Computed values

Formula	Symmetry	Case	experiment	Theory	Result
trigonal CoRbO₆Br	P312, trigonal	-	-	MACE-MPA-0 (machine-learned potential)	lowest optical phonon frequency at Γ (imaginary shown as negative) 63.75 cm^-1
SnHgSe2	P4/mmm	-	-	DFT-PBEsol	lowest optical phonon frequency at Γ (imaginary shown as negative) 31.82 cm^-1
hexagonal Cr₆TiGe₆	P6/mmm, hexagonal	-	-	PET-OMat-S (machine-learned potential)	lowest optical phonon frequency at Γ (imaginary shown as negative) 92.33 cm^-1
orthorhombic GaBPAs	Pmm2, orthorhombic	-	-	PET-MAD-S 1.6 (machine-learned potential)	lowest optical phonon frequency at Γ (imaginary shown as negative) 142.0 cm^-1
rhombohedral MgB₂GeO₆	R3̄, rhombohedral	-	-	MACE-MPA-0 (machine-learned potential)	lowest optical phonon frequency at Γ (imaginary shown as negative) 247.3 cm^-1
orthorhombic Fe₃TiY₂Ge₄	C222, orthorhombic	-	-	MACE-MPA-0 (machine-learned potential)	lowest optical phonon frequency at Γ (imaginary shown as negative) 48.65 cm^-1
CrHf2NbN4	C2/m	-	-	MACE-MPA-0 (machine-learned potential)	lowest optical phonon frequency at Γ (imaginary shown as negative) 79.28 cm^-1
orthorhombic Sn₂Pb₅Te₇	Immm, orthorhombic	-	-	GFN1-xTB (tight binding)	lowest optical phonon frequency at Γ (imaginary shown as negative) 24.28 cm^-1
cubic RhRb₃H₆	Fm3̄m, cubic	-	-	AM05	lowest optical phonon frequency at Γ (imaginary shown as negative) 81.80 cm^-1
PtCoGa	C2/m	-	-	MACE-MPA-0 (machine-learned potential)	lowest optical phonon frequency at Γ (imaginary shown as negative) 66.72 cm^-1
Sc4ZrAg	P4/mmm	-	-	hybrid DFT (HSE06)	lowest optical phonon frequency at Γ (imaginary shown as negative) 68.12 cm^-1
beta-BaB₂O₄	-	-1% uniaxial deformation along [0001]	unstrained BaB2O4 (R3c): refractive index 1.67 (single crystal); unstrained BaB2O4 (β, R3c): size of the birefringence 0.113 (single crystal, at 1014 nm)	DFT-PBEsol	lowest optical phonon frequency at Γ (imaginary shown as negative) 57.01 cm^-1; mean high-frequency relative permittivity 2.893; isotropically averaged refractive index n(λ → ∞) 1.701; optical birefringence (extraordinary minus ordinary) -0.134
C2H7N3O2	P-1	at 3 GPa	-	HSE06+D3(BJ)	lowest optical phonon frequency at Γ (imaginary shown as negative) 84.63 cm^-1
cubic AgPdY₂	Fm3̄m, cubic	-	-	PET-OMat-S (machine-learned potential)	lowest optical phonon frequency at Γ (imaginary shown as negative) 53.28 cm^-1
Mo15Sn2Se19	R-3c	-2% biaxial strain in the (0001) plane	-	PET-MAD-S 1.6 (machine-learned potential)	lowest optical phonon frequency at Γ (imaginary shown as negative) -38.10 cm^-1
Pb2SbTaO6	R-3	at 6 GPa	-	DFT (r2SCAN)	lowest optical phonon frequency at Γ (imaginary shown as negative) -121.8 cm^-1
cubic TlLiGeF₆	F4̄3m, cubic	-	-	PET-MAD-S 1.6 (machine-learned potential)	lowest optical phonon frequency at Γ (imaginary shown as negative) 90.96 cm^-1
cubic InCuAu₂	Fm3̄m, cubic	-	-	PET-MAD-S 1.6 (machine-learned potential)	lowest optical phonon frequency at Γ (imaginary shown as negative) 70.92 cm^-1
hexagonal Ni₅Cd	P6̄2m, hexagonal	-	-	MACE-MPA-0 (machine-learned potential)	lowest optical phonon frequency at Γ (imaginary shown as negative) 110.2 cm^-1
ZnPb3Se2Te2	Cmmm	-	-	MACE-MPA-0 (machine-learned potential)	lowest optical phonon frequency at Γ (imaginary shown as negative) -67.83 cm^-1
monoclinic Y₄AsN₂Se	P2/m, monoclinic	-	-	DFT-PBEsol	lowest optical phonon frequency at Γ (imaginary shown as negative) 123.3 cm^-1
gamma AlTi	-	+1.5% uniaxial deformation along [110]	-	DFT-PBEsol	lowest optical phonon frequency at Γ (imaginary shown as negative) 265.0 cm^-1
cubic SnNiAg	F4̄3m, cubic	-	-	DFT (LDA)	lowest optical phonon frequency at Γ (imaginary shown as negative) 148.1 cm^-1
monoclinic C₁₀H₁₀I₄N₂Pt	C2/m, monoclinic	-	-	PET-MAD-S 1.6+D3(BJ) (machine-learned potential)	lowest optical phonon frequency at Γ (imaginary shown as negative) 31.62 cm^-1